aqueous conversion of [SrCl(H2O)7]⁺ (square antiprismatic, singlet) to [SrCl(H2O)6]⁺ (pentagonal bipyramidal, singlet), atom balance closed with H2O(liq); PBE0-D3(BJ)/SMD//B3LYP-D4 with no outer waters (remark: not checked against measurements); standard Gibbs free energy change at 25 °C: -0.4 kJ mol⁻¹
monoclinic HfO2, Y_Hf center, defect charge -1, conc. 1E20 cm-3, w/o free-carrier scattering, directional avg.; PBEsol (partly with r²SCAN force constants) + T-matrix and Boltzmann transport (remark: the same calculation in r2SCAN missed its lab check on dopants that give free carriers; the defect's scattering is probably a little low; the host's anharmonic force constants fit less well than usual); lattice thermal conductivity at 300 K with a boundary scattering length of 20 nm: 5.06 W/(m·K); lattice thermal conductivity at 300 K with a boundary scattering length of 100 nm: 7.91 W/(m·K); lattice thermal conductivity at 300 K with a boundary scattering length of 1000 nm: 11.0 W/(m·K)